formula  symmetry  case  functional  calculated min. direct gap [eV]
In2O2ClBr  Pmm2  on the lattice of Tl2O2ClBr  HSE06+D3  3.451